scheelite SrWO4 (I41/a)
functional: G0W0 from r2SCAN
one-shot GW band gap: 7.06 eV